Calculated properties

Formula; System; Theory; Remark; Excess energy per surface area (mean of both faces, relative to the equally strained crystal) [J/m²]; Energy relative to the bulk monoclinic (P21/c) phase without strain [meV per cation]
Pca2_1 Hf0.5Zr0.5O2 (011) slab in vacuum (8 cation layers); polar axis c, Hf and Zr in alternate planes, at +1.5% biaxial strain, bare; r²SCAN on r²SCAN+rVV10 geometries; "not checked against measurements; includes the effect of the field from its faces' net charge; it may have no barrier to the lower form; only metastable"; 1.865; 627.7